First-principles data

monoclinic Hf3SiO8 (P2/m) / DFT (PBEsol) / density: 8.530 g/cm3 / lattice parameter a: 4.641 Å / unit-cell edge length b: 3.104 Å / ∠(a, c) of the conventional cell: 91.38 °
monoclinic Co2GeSi (P2_1), +2.4% axial strain along [001] at fixed cross-section / optB88-vdW / calculated bandgap: 0.00 eV
rammelsbergite (NiAs2) (Pnnm), +1.2% uniaxial strain along [010] / DFT (PBEsol) / longest Ni bond length in the first coordination shell: 2.372 Å / average strain perpendicular to the loading direction: -0.292 %
orthorhombic FeTeSe (Pmn2_1), -1.5% [010] uniaxial strain / B3LYP / calculated lowest direct band-gap energy E_dir: 2.024 eV
Nd2MnGe2P (Pnnm) / DFT (PBE) / ΔHf: -0.74 eV per atom
tetragonal Sn3PbBa2O9 (P4/mmm), at 10 GPa / PET-MAD-S 1.6 (machine-learned potential) / atomic volume: 13.2 Å³/atom
YAsSe2Te2 (P-6m2) / PBE+D3(BJ) / density: 5.928 g/cm3 / mean nearest-neighbor separation: 2.870 Å / lattice parameter a: 4.025 Å / lattice constant c: 11.52 Å / ⟨d⟩ from the As site to its 6 NNs: 2.899 Å
HfTi2NbSi8 (Amm2), +4.5% biaxial strain in the (001) plane / DFT (PBEsol) / atomic volume: 15.4 Å³/atom